With PBEsol, we obtain for In<sub>2</sub>AlPAs<sub>2</sub> (Pm) an electron band mass of 0.04 m0.
With PBE, we obtain for Sn<sub>3</sub>Ge<sub>5</sub> (P-43m) a mean atomic volume of 28.4 Å³ per atom.
Calculations on the (11-20) surface plane of Al<sub>2</sub>NP (R3m) (d<sub>slab</sub> = 8.6 Å) with PBE+D3 yield an E<sub>vac</sub> − E<sub>CBM</sub> of 4.28 eV.
Calculations on In<sub>3</sub>PbAl<sub>8</sub> (P-3m1) with MACE-MPA-0 (machine-learned potential) (remark: doubtful: it relaxed to a cell whose proportions differ from the given one's by over 8%) yield a mean atomic volume of 20.9 Å³ per atom.